Within DFT-r2SCAN, migration of the Ti interstitial in InP (+2 charge state, unpaired electrons: 2) is found to have a migration barrier (in all three dimensions) of 1.15 eV.

Within DFT-r2SCAN, migration of the Pd interstitial in CdTe (neutral) is found to have a migration barrier (in all three dimensions) of 0.31 eV.

Within DFT-HSE06, Co migration by the interstitial mechanism in SnO2 (rutile, charge +2, unpaired electrons: 3) (remark: this method missed its lab check) is found to have a migration barrier (along [0 0 1]) of 0.23 eV.

F migration by the interstitial mechanism in Ge [Fd-3m] (diamond-cubic, charge -1) was studied in DFT-HSE06, where its migration barrier (in all three dimensions) equals 0.66 eV.

Within RPA+ on r2SCAN's orbitals, migration of the B interstitial in ordered crystalline InGaZnO4 (+3 charge state) (remark: this method missed its lab check) is found to have a migration barrier (along [0 1 0]) of 1.35 eV.

Co migration by the interstitial mechanism in ZnS (zinc-blende, charge +1, unpaired electrons: 2) was studied in RPA+ on HSE06's orbitals (remark: this method missed its lab check), where its migration barrier (in all three dimensions) equals 0.69 eV.

Migration of the H interstitial in GaN (+1 charge state) was studied in DFT-HSE06 (remark: this method missed its lab check), where its migration barrier (within the (0 0 1) plane) equals 1.06 eV.

In migration by the interstitial mechanism in GeO2 [P42/mnm] (rutile, charge +3) was studied in DFT-r2SCAN (remark: In r2SCAN a form with the displaced host atom further from the guest, or the host further rearranged, lies up to 0.5 eV below the lowest compact form), where its migration barrier (along [0 0 1]) equals 0.83 eV and its upper bound on the migration barrier (in all three dimensions) equals 1.01 eV.

Within DFT-HSE06, migration of the B interstitial in α-quartz SiO2 (+3 charge state) is found to have a migration barrier (along [0 0 1]) of 0.75 eV.

Migration of the O interstitial in Ba2CuHgO4 [P4/mmm, No. 123] (ion charge: -2, path: the easiest) was studied in HSE06 on a learned potential's paths, where its migration barrier equals 1.00 eV.

Within DFT-r2SCAN, Na migration by the vacancy mechanism in NaCl (rock-salt, charge -1) is found to have a migration barrier (one hop, over the shortest distance, 3.97 Å) of 0.67 eV.

Within DFT-r2SCAN, Cl migration by the vacancy mechanism in In2O3 [Ia-3] (bixbyite, on O's site, paired with a vacancy of O, charge +3) is found to have a migration barrier (in all three dimensions) of 2.07 eV.